First-principles data

At the r2SCAN level, ZrO₂ + 12.5 at.% Lu + 12.5 at.% Ta (cation basis), orthorhombic Pbca, antipolar (zero pressure, one Zr₂₄Lu₄Ta₄O₆₄ SQS) (remark: not checked against measurements) shows an E − E_Pca2_1 of -10.0 meV per formula unit.

According to scalar-relativistic CCSD(T), the isolated neutral Ca–Xe diatomic system (ΔE = E_pair − ΣE_atom, lowest electronic state identified) (remark: not checked against measurements) has a two-body interaction energy at 0.25 Å separation of 11011.9 eV, a two-body interaction energy at 0.35 Å separation of 4826.1 eV, a two-body interaction energy at 0.4 Å separation of 3399.8 eV, a two-body interaction energy at 0.45 Å separation of 2482.8 eV, a two-body interaction energy at 0.5 Å separation of 1859.3 eV and a two-body interaction energy at 0.6 Å separation of 1060.2 eV.

According to HSE06, interstitial nickel (Niᵢ) in α-gallium(III) nitride (charge +1, spin 1/2, about Cs symmetry, nucleus: N with 4 Ga at 1.94 to 2.07 Å and 1 Ni at 1.98 Å, 1.98 Å from the atom with the most spin, mean of 2 alike) has an isotropic ¹⁴N hfcc of 6.45 MHz, a ¹⁴N dipolar HFCC A_dip (A∥ = A_iso + 2A_dip) of 1.92 MHz, a ¹⁴N nuclear quadrupole coupling constant of 0.83 MHz, a quadrupole asymmetry parameter of 0.13, a spin density integrated over the atom's Voronoi cell of 0.024 electrons and an integrated s spin density inside the atomic PAW sphere of 0.002 electrons.

At the RPA@PBEsol//r²SCAN+rVV10 level, Hf(NMe2)4 adsorbed on β-Si3N4(0001) with 6.0 F and 6.0 NH per nm² (adsorbed as the whole molecule, 0.67 per square nanometre) (remark: not checked against measurements) shows an adsorption energy (negative if bound) of -0.40 eV.

At the transition-state theory with Eckart tunneling on PW6B95-D3(BJ)//ωB97X-D3(BJ) level, the gas-phase reaction SiCl3(CH2CH2CH3) + SiH(NH2)3 → SiHCl2(CH2CH2CH3) + SiCl(NH2)3 (second reactant: a molecular model of a hydride on nitride; surface modeled: silicon nitride) (remark: not checked against measurements) shows a log10(k_∞/cm³ molecule⁻¹ s⁻¹) at 100 °C of -32.3, a log10(k_∞/cm³ molecule⁻¹ s⁻¹) at 200 °C of -28.9, a log10(k_∞/cm³ molecule⁻¹ s⁻¹) at 300 °C of -26.6 and a log10(k_∞/cm³ molecule⁻¹ s⁻¹) at 400 °C of -25.0.

At the HSE06 on r²SCAN+rVV10 geometries level, Ce-alloyed polar Pca2₁ HfO₂ with Ce on 6.25% of cation sites (at zero stress, one Hf₃₀Ce₂O₆₄ SQS realization, spatially uniform switching, roles of polar and spacer layers exchanged) (remark: another path to the same state is lower) shows a theoretical energy gap (at the transition state) of 4.1 eV.

According to transition-state theory on optB88-vdW//r²SCAN+rVV10, PCl3 adsorbed on Cl/Si(100)-(2×1) at one Cl per dimer atom (cell footprint 1.18 nm², gas pressure set to 10 Pa) (remark: not checked against measurements) has a base-10 logarithm of the equilibrium fractional coverage of the intact adsorbate at 250 °C, without reactions of -8.8.

According to HSE06, wurtzite-structure AlN with 12.5% anion-site occupancy by oxygen and 4.17% charge-compensating metal-site vacancies (Al₄₆N₄₂O₆ supercell, cell shape and volume relaxed to zero stress) (remark: the same calculation in r2SCAN+rVV10 missed its lab check) has an optical dielectric constant normal to the c-axis of 3.91 and an ε_∞,∥ of 4.07.

At the r²SCAN+rVV10 level, a polar o-phase (Pca21) Hf₀.₅Zr₀.₅O₂ (101) film with 8 layers of metal ions and vacuum on both sides (polar along c, Hf and Zr ordered in alternate layers, positive face carrying 1 extra OH⁻ and negative face 1 extra H⁺ per 37 Å²) (remark: not checked against measurements) shows a mean cation Bader charge Q_B in cation layer 1 from the positively polarised surface of 2.61 e, a mean cation Bader charge Q_B in cation layer 2 from the positively polarised surface of 2.65 e, a mean cation Bader charge Q_B in cation layer 3 from the positively polarised surface of 2.67 e, a mean cation Bader charge Q_B in cation layer 4 from the positively polarised surface of 2.67 e, a mean cation Bader charge Q_B in cation layer 5 from the positively polarised surface of 2.67 e and a mean cation Bader charge Q_B in cation layer 6 from the positively polarised surface of 2.67 e.

At the r²SCAN+rVV10 level, polar orthorhombic (Pca21) ZrO2 with Ga on 6.25% of the cation sites and Ta on 6.25% of the cation sites (stress-free, one quasi-random Zr28Ga2Ta2O64 cell) shows an average effective coordination number of Ga of 5.5, an average first-shell bond length of Ga of 2.014 angstrom, an average effective coordination number of Zr of 6.6, an average first-shell bond length of Zr of 2.139 angstrom, an average effective coordination number of Ta of 6.4 and an average first-shell bond length of Ta of 2.035 angstrom.

According to HSE06 on r²SCAN geometries, an O atom (bonded to 1 In, 1 Ga and 2 Zn; 2.92 Å from the defect) at an O vacancy (charge 0; the missing O was bonded to 2 In and 2 Ga; nearest metals In at 1.6 Å, Ga at 2.0 Å, Ga at 2.4 Å, In at 2.6 Å and Zn at 2.9 Å) in amorphous InGaZnO4 (remark: such values missed their lab check; a learned potential made the glass) has a ¹⁷O NMR quadrupolar coupling parameter C_Q of -1.64 MHz.

According to r²SCAN+rVV10, the band of the O-H stretch of OH bonded to Al (one mode per cell) at the reacting site before the step O-H* + SiMe3(NMe2) → O-SiMe3* + HNMe2 on amorphous Al2O3 with 7.2 OH per nm² (1.1 nm² cell) (remark: not checked against measurements; one small patch, and a learned potential made the glass) has an IR intensity per cell from the dynamic dipole normal to the surface of 6.0 km/mol.

According to PBEsol + Boltzmann transport with a constant mean free path, Cr3Si-type Zr₃Hg (at the r2SCAN equilibrium geometry) (remark: not checked against measurements) has a transverse orbital magnetoresistance ratio averaged over three axes for field times mean free path of 100 T nm of 2.1 %, a transverse orbital magnetoresistance ratio averaged over three axes for field times mean free path of 1000 T nm of 50 %, a longitudinal orbital MR ratio [ρ(B) − ρ(0)]/ρ(0) at Bℓ = 100 T nm, three-axis mean of 1.1 % and a longitudinal orbital MR ratio [ρ(B) − ρ(0)]/ρ(0) at Bℓ = 1000 T nm, three-axis mean of 26 %.

According to HSE06 on r²SCAN geometries, an In atom (neighbours O at 2.12, 2.16, 2.20, 2.22, 2.23 and 2.30 Å; nearest metal Zn at 2.89 Å; 4.72 Å from the defect) at an O vacancy (charge +1; the missing O was bonded to 1 In, 2 Ga and 1 Zn; nearest metals Ga at 1.8 Å, Ga at 1.9 Å, In at 2.2 Å, Zn at 2.2 Å and In at 3.7 Å) in a-InGaZnO (In:Ga:Zn = 2:1:1) (remark: a learned potential made the glass; this form is never the stable one in HSE06) has a local s spin magnetization inside the PAW sphere of 0.003 electrons, a p-projected spin density integrated over the atomic PAW sphere of 0.002 electrons and a d-orbital spin population in the atom's PAW sphere of 0.001 electrons.

According to HSE06 on r²SCAN+rVV10 geometries, strontium- and tin-codoped wurtzite GaN, with 8.33% and 8.33% of cation sites occupied, respectively (σ = 0, Ga₄₀Sr₄Sn₄N₄₈ SQS (one configuration), lowest path found for P reversal of 48 f.u., no constraint on the path) (remark: not checked against measurements) has a ferroelectric switching energy barrier of 86.3 meV per formula unit.

According to detailed balance with unit sticking on optB88-vdW//rev-vdW-DF2, (CH₃)₂NNH₂/Rh(111) (remark: the same calculation in rev-vdW-DF2 missed its lab check on binding energies) has a log10 k_des(200 °C) in s⁻¹ of 0.4, a log10 k_des(300 °C) in s⁻¹ of 3.4 and a log10 k_des(400 °C) in s⁻¹ of 5.5.